{"formula": "Ba4SbAsO", "sg": "I4mm", "xc": "r²SCAN+rVV10", "distance to the convex hull [meV per atom]": 0.0, "cohesive energy per atom [eV/atom]": 4.33, "mass per unit volume [g/cm³]": 5.24, "spin-orbit-corrected formation energy per atom [eV/atom]": -1.816}
{"formula": "Ag4ScF7", "sg": "C2/m", "xc": "DFT-r2SCAN", "remark": "has imaginary modes; without LO-TO splitting", "top zone-centre optical mode [cm-1]": 532}
{"formula": "Li3AlB2O6", "sg": "P-1", "xc": "DFT-r2SCAN", "shortest B–O distance [Å]": 1.34, "shortest Al–O distance [Å]": 1.73, "shortest Li–O distance [Å]": 1.87}
{"formula": "VAlO3", "sg": "P21/m", "case": "T = 600 K", "xc": "r²SCAN+U", "median phonon MFP for thermal transport [nm]": 21, "median vg (heat carriers) [km/s]": 4.3, "thermal-conductivity-weighted median phonon lifetime [ps]": 4.4}
{"formula": "VFeF6", "sg": "R-3", "case": "T = 600 K", "xc": "r²SCAN+U", "κL along a in a single 100 nm grain [W/mK]": 3.1, "κL ∥ b (within one 100 nm grain) [W/mK]": 3.1, "κL ∥ c (within one 100 nm grain) [W/mK]": 4.1}
{"formula": "Ca3BiP", "sg": "Pnma", "case": "at 300 K", "xc": "r²SCAN+rVV10", "phonon frequency below which 50% of the heat is carried for a grain size of 100 nm [cm-1]": 143, "phonon frequency below which 90% of the heat is carried for a grain size of 100 nm [cm-1]": 246}
{"formula": "cesium fluoroborate (CsBF4)", "sg": "Pnma", "xc": "DFT-r2SCAN", "static k value": 4.8}
{"formula": "BaNb2O6", "sg": "Pbam", "case": "electrons", "xc": "r²SCAN with spin–orbit coupling", "Seebeck coefficient at 600 K and a carrier concentration of 1e+18 cm⁻³ [uV/K]": -679, "Seebeck coefficient at 600 K and a carrier concentration of 1e+19 cm⁻³ [uV/K]": -481, "Seebeck coefficient at 600 K and a carrier concentration of 1e+20 cm⁻³ [uV/K]": -289, "Seebeck coefficient at 600 K and a carrier concentration of 1e+21 cm⁻³ [uV/K]": -132}